Computed values

Formula	Space group	Case	Theory	Remark	Result
PtSbS	P213	r2SCAN structure	HSE06 + Boltzmann transport with a constant mean free path	the same calculation in r2SCAN missed its lab check; the mean Hall coefficient's sign depends on the scattering that is assumed	ordinary weak-field Hall coefficient at 295 K (negative if electron-like) 6.79 ×10⁻¹⁰ m³/C
W2C	P-31m	Co on W's site	optB86b-vdW on r2SCAN geometries	-	magnetic moment of Co 0.0 μB
vacancy-compensated Al-doped Pca2₁ ZrO2, Al on 6.25% of cation sites and vacancies on 1.56% of O sites	-	(111) film, 0% biaxial strain, Zr30Al2O63 SQS cell, single domain, axis 1 = long axis, axis 3 ∥ P (fluorite reference)	r2SCAN+rVV10	not checked against measurements; functionals disagree widely	piezoelectric constant e33 -1.51 C/m²
gaseous GeMe2(OSiMe3)	-	name: dimethyl(trimethylsiloxo)germanium	ωB97M-V//ωB97X-D3(BJ)	not checked against measurements	adiabatic electron affinity 1.74 eV
HI on Ru(0001)-(1×1)-H with H in fcc hollow sites	-	molecular adsorption, coverage 0.99 nm⁻²	vdW-DF2	not checked against measurements	adsorption energy (negative if bound) -0.21 eV
bare Mo(110) slab	-	MoO2Cl2 adsorbed on a full inhibitor layer of phenol (bound by phenol → C6H5O* + ½ H2; 2.6 per nm²), less one molecule per cell,, A = 1.54 nm² per cell	rev-vdW-DF2//r2SCAN+rVV10	not checked against measurements	molecular adsorption energy (negative if bound) -4.65 eV
Ge dangling bond (backed by two Si and one Ge) with added H near the interface of SiO2 on relaxed Si0.75Ge0.25(001)	-	distance from interface 1 into the Si0.75Ge0.25: 1.4 Å	r2SCAN	one site in one model; shallow levels aren't counted; a lower structure may be missing	stable charge across the gap of Si0.75Ge0.25 0.00 e
H interstitial in 4:2:3 (In:Ga:Zn) amorphous In-Ga-Zn oxide	-	charge +1 (hydroxyl), O–In bond lengths 2.23, 2.26 and 2.31 Å, H to next O 1.82 Å	r2SCAN	a learned potential made the glass; this method's wavenumbers just missed their lab check	harmonic O-H stretch wavenumber 3156 cm-1; O-H bond length 0.995 Å; Bader charge of H 0.61 e
two-atom system of uncharged Cr and Rb in free space	-	lowest-energy electronic state found	scalar-relativistic r2SCAN	-	highest occupied orbital energy (0.25 Å apart) -4.33 eV; highest occupied orbital energy (0.3 Å apart) -4.84 eV; highest occupied orbital energy (0.35 Å apart) -3.49 eV; highest occupied orbital energy (0.4 Å apart) -3.55 eV; highest occupied orbital energy (0.45 Å apart) -4.28 eV; highest occupied orbital energy (0.5 Å apart) -3.73 eV
gas-phase ion-pair formation e⁻ + AlH2(OtBu) → AlH2⁻ + OtBu⁺ (rearranged) + e⁻	-	-	PBE0-D3(BJ)//ωB97X-D3(BJ)	not checked against measurements	thermochemical threshold energy at 0 K 9.65 eV
elementary step (CH3)3CN* → CH3C(CH2)(CH3)N* + H* on β-Mo2N(001) (Mo/N termination)	-	-	harmonic transition-state theory on RPBE//rev-vdW-DF2	-	log10 of the forward rate constant in s⁻¹ (200 °C) 3.9; log10 of the forward rate constant in s⁻¹ (300 °C) 5.4; log10 of the forward rate constant in s⁻¹ (400 °C) 6.5; log10 of the backward rate constant in s⁻¹ (300 °C, per site at unit coverages) 5.6
amorphous In-Ga-Zn oxide (In:Ga:Zn = 1:3:6)	-	metal with a share of the trapped electrons at an O vacancy (charge 0)	LAK ΔSCF on r2SCAN geometries	not checked against measurements; a learned potential made the glass; some sites include a lasting rearrangement of the glass	core-level Zn 2p binding-energy shift (relative to its element's mean in the defect-free film, mean over 8 sites where that is Zn) 0.12 eV; core-level Zn 2p binding-energy shift (relative to its element's mean in the defect-free film, lowest of 8 sites where that is Zn) -0.21 eV; core-level Zn 2p binding-energy shift (relative to its element's mean in the defect-free film, highest of 8 sites where that is Zn) 0.33 eV; scatter (1σ) of the core-level Zn 2p binding-energy shift (over 8 sites where that is Zn) 0.21 eV
gas-phase reaction Ru(EtCp)(dmpd) → Ru(dmpd) + EtCp	-	dmpd: 2,4-dimethylpentadienyl	a collision-limit estimate on CCSD(T)//PBE0-D3(BJ)	not checked against measurements	log10 of an upper bound on the high-pressure rate constant in s⁻¹ (200 °C) -39.3; log10 of an upper bound on the high-pressure rate constant in s⁻¹ (300 °C) -28.6; log10 of an upper bound on the high-pressure rate constant in s⁻¹ (400 °C) -21.1
low-density non-crystalline InGaZnO4 (mass density 4.75 g/cm³)	-	O atom (bonded to 1 In, 1 Ga and 1 Zn; 2.49 Å from the defect) at an O vacancy holding one H (charge +1; as H on metal; the missing O was bonded to 2 In, 1 Ga and 1 Zn; nearest metals Zn at 2.1 Å, Ga at 2.2 Å, In at 2.6 Å, In at 2.7 Å and Ga at 3.3 Å)	r2SCAN	not checked against measurements; a learned potential made the glass; without the cell's charged background, about 0.2 eV higher per unit of positive charge; with the core hole its sign may differ	initial-state O 1s binding-energy shift (relative to its element's mean in the defect-free film) -0.25 eV; initial-state O 1s binding-energy shift (relative to the same atom without the defect) 0.33 eV
gallium(III) phosphide	-	Si-on-P substitution, net charge -1 e	r2SCAN	-	displacement of Si from the lattice site 0.00 Å
the reaction AlH(N(CH3)2)2* → AlH(N(CH3)2)* + N(CH3)2* on Al-terminated Al3Ta(110)	-	-	r2SCAN+rVV10//rev-vdW-DF2	this method puts whole depositions too far uphill	reaction energy (each species adsorbed separately) 0.60 eV
cadmoselite (cadmium selenide)	-	Fe-on-Cd substitution	r2SCAN+rVV10	-	unpaired electrons (charge +1) 5; unpaired electrons (charge 0) 4; local moment on the Fe atom (charge +1, in its PAW sphere) 3.71 μB; local moment on the Fe atom (charge 0, in its PAW sphere) 3.44 μB
adsorbed WO(OH)Cl2 + adsorbed H → adsorbed WOCl2 + adsorbed H2O on Si-terminated tetragonal WSi2(112)	-	-	harmonic transition-state theory on r2SCAN+rVV10//rev-vdW-DF2	the same calculation in rev-vdW-DF2 missed its lab check on barriers; the surface itself rearranges; the saddle is only one stage's, and another may be higher; DFT didn't follow the whole path	log10 of the forward rate constant in s⁻¹ (200 °C, per site at unit coverages) -11.6; log10 of the forward rate constant in s⁻¹ (300 °C, per site at unit coverages) -6.8; log10 of the forward rate constant in s⁻¹ (400 °C, per site at unit coverages) -3.5
gaseous CrF2	-	name: chromium difluoride	ωB97M-V//ωB97X-D3(BJ)	-	Cr 3d share of the orbital emptied by vertical ionization 57 %; Cr 4s share of the orbital emptied by vertical ionization 24 %; F 2p share of the orbital emptied by vertical ionization 12 %; share of the orbital emptied by vertical ionization that lies outside the free atoms' occupied shells 6 %; root-mean-square radius of the orbital emptied by vertical ionization 1.2 Å
rutile-type TiO2–SiO2 superlattice with (001) interfaces	-	C2/m, 5:1 cation planes per period, zero-stress geometry, ideal rutile frame with a ≤ b, monodomain, fixed strain, 0 K	r2SCAN+rVV10 with PBEsol's Born charges and ε∞	this method missed its lab check; undoped rutile TiO2 comes out much too soft	lowest principal static permittivity 77.6; middle principal static permittivity 78.9; highest principal static permittivity 121
missing O atom near the interface of amorphous Al2O3 with amorphous InGaZn4O7	-	6.7 Å into the amorphous InGaZn4O7 from interface 2, total charge 0, reaction: the O vacancy + H2 → 2 H on its cations	HISS	one path at one site in one model; the products have a lower arrangement; not checked against measurements	energy of the final state relative to the neutral site alone and H2 in the gas 0.42 eV
crystalline germanium (Fd-3m) doped to 1.4×10²¹ cm⁻³ with substitutional aluminum (3.12 atomic percent)	-	periodic array of neutral dopants, at the undoped r2SCAN lattice, conduction band edge taken at L	r2SCAN	the same calculation in HSE06 missed its lab check	change from spin-orbit coupling in the optical effective mass (undoped host with as many holes in rigid bands) 9 %
amorphous SiO2 between TaN(001) electrodes with 4.0 more O per nm²	-	O atom (bonded to 1 Si at 1.61 Å and 1 Ta at 2.02 Å with an angle of 132°; 2.1 Å into the amorphous SiO2 from the electrode's outer plane) in a stack	PBEsol ΔSCF on r2SCAN geometries	atoms' shifts narrowly missed their lab check; one small model of the interface; the oxide's binding energies are probably too high	core-level O 1s binding energy (from the Fermi level, calibrated to one measured line) 531.03 eV
nickel monosilicide	Pnma	V_Si–He complex	RPBE on rescaled r2SCAN geometries	not checked against measurements	log10 of the vacancies per host atom needed to trap half of the He (100 °C) -32.0; log10 of the vacancies per host atom needed to trap half of the He (400 °C) -18.1; log10 of the vacancies per host atom needed to trap half of the He (800 °C) -11.7
electron-induced loss of a singly charged hydrogen cation from gas-phase PHCl leaving neutral PCl and 2 free electrons	-	-	ωB97M-V//ωB97X-D3(BJ)	not checked against measurements	thermochemical threshold energy at 0 K 16.53 eV
amorphous 4:1:1 indium-gallium-zinc oxide	-	O atom (neighbours Ga at 1.91 Å (which has 3 O), In at 2.20 Å (6 O), In at 2.22 Å (5 O), In at 2.31 Å (6 O); 2.61 Å from the defect) at an O vacancy holding one H (charge -1; as H on metal; the missing O was bonded to 2 In and 1 Ga; nearest metals In at 1.7 Å, In at 1.8 Å, In at 2.1 Å, In at 3.0 Å and In at 3.6 Å)	r2SCAN	such values missed their lab check; a learned potential made the glass; it may ionize in a larger cell; metals trap two of the electrons, and in HSE06 such forms are almost never as stable as charge +1	quadrupole coupling C_Q of ¹⁷O -0.97 MHz; field-gradient asymmetry η 0.64
In2O3 in the amorphous state	-	O atom (neighbours In at 2.10 Å (which has 5 O), In at 2.10 Å (5 O), In at 2.10 Å (5 O); 3.16 Å from the defect) at an O vacancy (charge +2; the missing O was bonded to 3 In; nearest metals In at 2.1 Å, In at 2.1 Å, In at 2.3 Å, In at 3.5 Å and In at 3.6 Å), 1 eV line broadening, absolute energy scale set by the measured peak of ZnO	LAK with a full core hole on r2SCAN geometries	not checked against measurements; a learned potential made the glass; includes a lasting rearrangement of the glass	peak cross-section of the O K-edge absorption (1st of 3 peaks) 1.26 Mb; peak cross-section of the O K-edge absorption (2nd of 3 peaks) 0.61 Mb; peak cross-section of the O K-edge absorption (3rd of 3 peaks) 0.37 Mb
amorphous 2:1:1 indium-gallium-zinc oxide	-	O atom (bonded to 2 In and 1 Ga at 1.81 to 2.09 Å), pristine, quenched model 5	LAK on r2SCAN geometries	such values missed their lab check; a learned potential made the glass	quadrupole coupling C_Q of ¹⁷O 4.01 MHz
copper	Fm-3m	(111) cleavage through a layer of substitutional Pb on Cu sites, 1 Pb per 4 primitive in-plane unit cells (planar density 4.52 × 10¹⁴ cm⁻²), electrically neutral cell, fracture plane between layers initially 2.06 Å apart	r2SCAN	-	rigid separation energy (at a rigid opening of 0.25 Å) 0.199 J/m²; rigid separation energy (at a rigid opening of 0.45 Å) 0.468 J/m²; rigid separation energy (at a rigid opening of 0.65 Å) 0.746 J/m²; rigid separation energy (at a rigid opening of 0.9 Å) 1.055 J/m²; rigid separation energy (at a rigid opening of 1.4 Å) 1.499 J/m²; rigid separation energy (at a rigid opening of 2.2 Å) 1.823 J/m²
wurtzite ZnO	P63mc	Sn on Zn's site, charge +2, no free-carrier scattering, 1e20 defects/cm³, averaged over directions	HSE06 (partly with r2SCAN force constants) + T-matrix and Boltzmann transport	the same calculation in r2SCAN missed its lab check on dopants that give free carriers; the defect's scattering is probably a little low; the change in the bonds probably reaches beyond the atoms calculated	reduction of the lattice thermal conductivity at 300 K 30 %; added thermal resistivity at 300 K 8.0 m K/kW
the fcc Al(111) / 4 atomic planes of rock-salt TiN(001) / fcc Al(111) junction	-	listed from the bottom up, matched at 12:10:12 surface cells, strained by up to 3.7%, close-packed rows parallel, the two leads aligned	r2SCAN	an idealized interface	interlayer spacing (between the lower Al and the TiN) 2.06 Å; shortest Al-N distance (between the lower Al and the TiN) 2.02 Å; shortest Al-Ti distance (between the lower Al and the TiN) 2.85 Å
180° ferroelectric domain wall parallel to (010) in the polar orthorhombic (Pca2_1) phase of HfO2	-	with the tetragonal pattern reversed and the polar layers shifted by half a cell, at -2% biaxial strain across the polar axis	PBEsol	not checked against measurements; a lower form on the path isn't counted	wall energy 275.9 mJ/m²; barrier for the whole wall to move one step (with oxygen staying in its cation tetrahedron) 470.4 mJ/m²